monoclinic zirconia [P2_1/c, No. 14], Hf_Zr-N_O associate, charge 0, spin 1/2, on the O site with 3 Zr at a mean 2.09 Å, about C1 symmetry, nucleus: Zr with 6 O at 2.07 to 2.28 Å and 1 N at 2.12 Å, 2.12 Å from the atom with the most spin; DD-PBE0 on HSE06 geometries (remark: this charge is never the stable one; the isotropic part is numerically unsure by about 3 MHz; the isotropic part lacks core polarization); ⁹¹Zr Fermi contact term A_iso: 13.4 MHz